DFT results

| Formula | Case | Method | Remark | Result |
|---|---|---|---|---|
| the reaction O2* → 2 O* on Rh(111) precovered with 11.9 O per nm² | 1.01 nm² cell | RPBE//rev-vdW-DF2 | - | reverse activation barrier from the separately adsorbed products 1.82 eV; difference in gas-referenced transition-state energy between the covered and clean surfaces (covered − clean) 1.81 eV |
| the reaction O2* → 2 O* on Ru(0001) precovered with 1.3 (Cp) per nm² | 1.59 nm² cell | optB88-vdW//rev-vdW-DF2 | the same calculation in rev-vdW-DF2 missed its lab check on clean surfaces' barriers | reverse activation barrier from the separately adsorbed products 3.69 eV |
| elementary step H2* → 2H* on Mo(110) in the presence of 2.9 (CH3)3CN* per nm² | 1.75 nm² cell | optB88-vdW//rev-vdW-DF2 | the same calculation in rev-vdW-DF2 missed its lab check on clean surfaces' barriers | reverse activation barrier from the separately adsorbed products 1.21 eV; E_a,app (from the gas-phase reactant) -0.25 eV |
| reaction Co(tmeda)Cl* → CoCl* + tmeda* on Co/Si-terminated CoSi(100) precovered with 15.4 Si per nm² | 1.56 nm² cell, tmeda: tetramethylethylenediamine | rev-vdW-DF2 | this method missed its lab check on clean surfaces' barriers; the surface itself rearranges; the layer rearranges into a higher form than its reference, and a lower one may exist; an adsorbed state may be short-lived; the saddle has no imaginary mode on a rigid slab; the layer is metastable; a lower path, on which other bonds change too, may exist; DFT didn't follow the whole path; the saddle is mainly another motion than the bond's breaking | reverse activation barrier from the separately adsorbed products 0.87 eV |
| the reaction MoO2Cl2* → MoO2Cl* + Cl* on Si-terminated tetragonal MoSi2(112) precovered with 12.1 O per nm² | 1.24 nm² cell | optB88-vdW//rev-vdW-DF2 | the same calculation in rev-vdW-DF2 missed its lab check on clean surfaces' barriers; the surface itself rearranges; the layer rearranges into a higher form than its reference, and a lower one may exist; the layer has a lower arrangement that the search missed; the saddle has no imaginary mode on a rigid slab; may include a further rebuilding of the surface; DFT didn't follow the whole path | reverse activation barrier from the separately adsorbed products 2.01 eV |
| reaction Ti(C6H6)2* → Ti(C6H6)* + C6H6* on Si-terminated C54-TiSi2(111) precovered with 17.6 Si per nm² | 1.82 nm² cell | r2SCAN+rVV10//rev-vdW-DF2 | the same calculation in rev-vdW-DF2 missed its lab check on clean surfaces' barriers; the surface itself rearranges; the layer rearranges into a lower form than its reference; an adsorbed state may be short-lived; the layer is metastable; DFT didn't follow the whole path | reverse activation barrier from the separately adsorbed products 1.91 eV |
| reaction Ru(cyclo[C(CHCH3)CHCHCHCH])* → Ru* + cyclo[C(CHCH3)CHCHCHCH]* on Al-terminated RuAl(100) precovered with 7.4 Al per nm² | 1.07 nm² cell | rev-vdW-DF2 | this method missed its lab check on clean surfaces' barriers; an adsorbed state may be short-lived; a lower path, on which other bonds change too, may exist; only an estimate, as no saddle converged | reverse activation barrier from the separately adsorbed products 0.97 eV |
| decomposition of adsorbed WCl5 to adsorbed WCl4 and adsorbed Cl on silicon-terminated tetragonal WSi2(112) with 14.5 extra silicon atoms preadsorbed per square nanometer | 1.24 nm² cell | optB88-vdW//rev-vdW-DF2 | the same calculation in rev-vdW-DF2 missed its lab check on clean surfaces' barriers; the surface itself rearranges; an adsorbed state may be short-lived; the search may have missed a lower arrangement of the layer | reverse activation barrier from the separately adsorbed products 1.26 eV |
| reaction Al(Me-amd)* → Al* + Me-amd* on Al-terminated θ-CuAl2(001) precovered with 8.2 N per nm² | 1.46 nm² cell, Me-amd: N,N'-dimethylacetamidinate | RPBE//rev-vdW-DF2 | the surface itself rearranges; the layer rearranges into a higher form than its reference, and a lower one may exist; an adsorbed atom has sunk below the surface; the saddle has no imaginary mode on a rigid slab; the search may have missed a lower arrangement of the layer; may include a further rebuilding of the surface; the barrier may be too low, as DFT didn't follow the whole path; DFT didn't follow the whole path | reverse activation barrier from the separately adsorbed products 1.26 eV |
| reaction Al(CH3)2* → Al(CH3)* + CH3* on Al/Ni-terminated NiAl(110) precovered with 6.4 CH per nm² | 0.94 nm² cell | r2SCAN+rVV10//rev-vdW-DF2 | the same calculation in rev-vdW-DF2 missed its lab check on clean surfaces' barriers; the layer rearranges into a lower form than its reference; the layer has a lower arrangement that the search missed | reverse activation barrier from the separately adsorbed products 0.49 eV |
| splitting of chemisorbed HF into fluorine and hydrogen adatoms on Ir(111) pre-covered by fluorine at 13.6 atoms/nm² | 1.03 nm² cell | optB88-vdW//rev-vdW-DF2 | the same calculation in rev-vdW-DF2 missed its lab check on clean surfaces' barriers; only an estimate, as no saddle converged; a reactant or product has no intact minimum | reverse activation barrier from the separately adsorbed products 1.05 eV; E_a,app (from the gas-phase reactant) 0.92 eV; difference in gas-referenced transition-state energy between the covered and clean surfaces (covered − clean) 0.58 eV |
| decomposition of C2H4* to CH2CH* + H* over Al/Sc-terminated Al3Sc(111) in the presence of preadsorbed atomic nitrogen (13.8 atoms/nm²) | 1.16 nm² cell | RPBE//rev-vdW-DF2 | the surface itself rearranges; the layer rearranges into a higher form than its reference, and a lower one may exist; the layer rearranges into a lower form than its reference; the layer has a lower arrangement that the search missed; the barrier may be too high, as the path starts above the reactants' lowest state; counts from the reactant's rearranged layer; the top may be too high, as its layer is in a higher form than the reactant's; the layer is metastable | reverse activation barrier from the separately adsorbed products 2.52 eV |
| reaction CN* → C* + N* on Si-terminated CoSi2(111) precovered with 16.1 Si per nm² | 1.12 nm² cell | RPBE//rev-vdW-DF2 | the surface itself rearranges; the saddle has no imaginary mode on a rigid slab; the products may have a lower form, or attract | reverse activation barrier from the separately adsorbed products 0.52 eV |